First-principles data

With PBEsol, we obtain for Ga3Al3P2Bi4 (P3m1) a shear modulus (Hill average) of 22.20 GPa, a Young's modulus (Hill average) of 57.99 GPa, an elastic constant C11 of 77.67 GPa, an elastic constant C12 of 38.77 GPa, an elastic constant C13 of 28.19 GPa and an elastic constant C33 of 104.4 GPa.

When Ga0.5In0.5P (alloy, F-43m) at ambient pressure is measured, the band gap is 1.9 eV (298 K, direct, random alloy (disordered Ga/In)). Calculations on GaInP2 (P3m1) (at 1.5 GPa) with HSE06@PBE yield a computed smallest direct gap of 1.504 eV.

With HISS, we obtain for ZrFe4Au (F-43m) a net magnetic moment of 1.76 μB per atom.

With r²SCAN+D3(BJ), we obtain for MgCdZn2S4 (I-42m) a mean electron effective mass of 0.21 electron masses.

Calculations on SnPd5Se2 (I4/mmm) with r²SCAN+D3(BJ) yield a density of states within about 0.2 eV of the Fermi level of 0.404 states/eV per atom.

With r²SCAN, we obtain for Y2Ru2Zn (Immm) (+2.4% shear strain between [010] and [100]) (remark: without LO-TO splitting) a highest zone-center phonon frequency of 210 cm⁻¹.

With HSE06, we obtain for InAgAuMg (F-43m) an elastic constant C44 of 52.12 GPa and a Poisson's ratio (Hill average) of 0.370.

Calculations on BiInNi (P6_3mc) with AM05 yield a volume of 21.8 Å³ per atom.